{"compound": "α-aluminum oxide", "space_group": "R-3c, No. 167", "system": "Ni interstitial (Ni(i)), total magnetic moment 2 μB for q = +2 and 1 μB for q = +1", "method": "DD-r2SCAN", "remark": "from an extrapolated curve; such barriers missed their lab check, and real ones can be far lower", "classical electron trapping barrier from configuration-coordinate potential energy curves, defect charge +2 before capture [eV]": 1.03}
{"compound": "monoclinic hafnia", "space_group": "P21/c, No. 14", "system": "pair made of an O monovacancy and a Hf monovacancy (VO–VHf), O site in a shell of 3 Hf, mean radius 2.08 Å, charge states -2 and -3 with net moments of 0 μB and 1 μB respectively, the -3 state being metastable", "method": "HSE", "remark": "such barriers missed their lab check, and real ones can be far lower", "classical electron trapping barrier from configuration-coordinate potential energy curves, defect charge -2 before capture [eV]": 0.16}
{"compound": "anatase TiO2", "space_group": "I41/amd", "system": "Y on Ti's site, net spin 2 μB at charge +1 and 1 μB at charge 0", "method": "DD-r2SCAN", "remark": "the same atoms are lower as another defect; from an extrapolated curve; such barriers missed their lab check, and real ones can be far lower", "classical electron trapping barrier from configuration-coordinate potential energy curves, defect charge +1 before capture [eV]": 0.32, "non-radiative electron-capture barrier by Marcus theory, starting from charge state +1 [eV]": 0.34}
{"compound": "ordered Hf0.5Zr0.5O2", "space_group": "Pc, No. 7", "system": "La-for-Hf substitution (LaHf), total magnetic moment 1 μB for q = 0 and 0 μB for q = -1", "method": "HSE", "remark": "the same atoms are lower as another defect; the host also self-traps holes; from an extrapolated curve; such barriers missed their lab check, and real ones can be far lower", "classical activation energy for hole capture at charge -1, from the CC diagram [eV]": 0.03, "E_b (Marcus), hole capture, q = -1 [eV]": 0.05}